Simulation summary

## rhombohedral As$_2$Te$_2$S [R$\bar{3}$m, #166], temperature: 600, doping: 20
scattering in proportion to the density of states in r2SCAN results
Seebeck coefficient with 10²⁰ electrons per cm³ at 600 K, with scattering in proportion to the density of states: -89 μV/K
Seebeck coefficient with 10²⁰ holes per cm³ at 600 K, with scattering in proportion to the density of states: 128 μV/K

## orthorhombic cesium gold telluride (CsAuTe) [Pmma, #51], temperature: 600, doping: 20
scattering in proportion to the density of states in r2SCAN with spin-orbit coupling results
Seebeck coefficient with 10²⁰ electrons per cm³ at 600 K, with scattering in proportion to the density of states: -71 μV/K
Seebeck coefficient with 10²⁰ holes per cm³ at 600 K, with scattering in proportion to the density of states: 122 μV/K

## rhombohedral cesium potassium silver arsenide (CsK$_2$Ag$_3$As$_2$) [R$\bar{3}$m, #166], temperature: 600, bands: hse06, doping: 20
Boltzmann transport with scattering in proportion to the density of states (r2SCAN's bands fitted to HSE06's, with spin-orbit coupling) results
Seebeck coefficient with 10²⁰ electrons per cm³ at 600 K, with scattering in proportion to the density of states: -24 μV/K
Seebeck coefficient with 10²⁰ holes per cm³ at 600 K, with scattering in proportion to the density of states: 99 μV/K

## rhombohedral potassium copper arsenide (K$_3$Cu$_3$As$_2$) [R$\bar{3}$m, #166], temperature: 600, bands: hse06, doping: 20
Boltzmann transport with scattering in proportion to the density of states (r2SCAN's bands fitted to HSE06's, with spin-orbit coupling) results
Seebeck coefficient with 10²⁰ electrons per cm³ at 600 K, with scattering in proportion to the density of states: -173 μV/K
Seebeck coefficient with 10²⁰ holes per cm³ at 600 K, with scattering in proportion to the density of states: 305 μV/K